Calculated properties

alpha-strontium disilicide (+0.75% biaxial strain in the (001) plane) was studied in PBEsol (remark: without LO-TO splitting), where its ω_max(Γ) equals 419 1/cm.
Within EAM (force field), Fe12Pt3Pd (I4/mmm, No. 139) (remark: without LO-TO splitting) is found to have an ω_max(Γ) of 265 1/cm.